Calculated properties

RPBE against the same mixture run on cubic PaB12 (Fm-3m), compare: mixture finished: RPBE energy relative to the mixture of competing phases = -60 meV/atom
RPBE against the same mixture run on rhombohedral K4Ta3NbO12 (R-3m), compare: mixture finished: RPBE energy relative to the mixture of competing phases = 6 meV/atom
RPBE against the same mixture run on monoclinic MgTa3H5 (Cm), compare: mixture finished: RPBE energy relative to the mixture of competing phases = 9 meV/atom
RPBE against the same mixture run on rhombohedral KNi2S3 (R-3m), compare: mixture finished: RPBE energy relative to the mixture of competing phases = -16 meV/atom